{"compound": "diamond cubic silicon", "system": "interstitial Ta atom, charge +2, spin 3/2, about Td symmetry, nucleus: Si with 4 Si at 2.34 to 2.36 Å, 4.83 Å from the atom with the most spin, mean of 4 alike", "method": "HSE06", "remark": "sensitive to the k-mesh; rough, as it's sensitive to the k-mesh; the isotropic part lacks core polarization", "weakest principal silicon-29 hyperfine coupling [MHz]": -7.77, "middle principal silicon-29 HFC value by magnitude [MHz]": -7.77, "²⁹Si principal hyperfine coupling constant of largest magnitude [MHz]": -11.5}
{"compound": "4H-SiC", "space_group": "P63mc", "system": "B on C's site next to interstitial O, 4H polytype, charge +2, spin 1/2, on the quasi-cubic site of C, about Cs symmetry, nucleus: Si with 4 C at 1.88 to 1.90 Å, 2.91 Å from the atom with the most spin", "method": "HSE06", "remark": "the isotropic part lacks core polarization", "weakest principal silicon-29 hyperfine coupling [MHz]": 3.13, "middle principal silicon-29 HFC value by magnitude [MHz]": 9.52, "²⁹Si principal hyperfine coupling constant of largest magnitude [MHz]": 10.5}
{"compound": "β-silicon nitride", "space_group": "P6_3/m, No. 176", "system": "P on the Si site, charge -2, spin 1/2, about C1 symmetry, nucleus: Si with 4 N at 1.72 to 1.74 Å, 5.18 Å from the atom with the most spin", "method": "HSE06", "remark": "this charge is never the stable one; the isotropic part lacks core polarization", "weakest principal silicon-29 hyperfine coupling [MHz]": -4.51, "middle principal silicon-29 HFC value by magnitude [MHz]": -4.60, "²⁹Si principal hyperfine coupling constant of largest magnitude [MHz]": -5.48}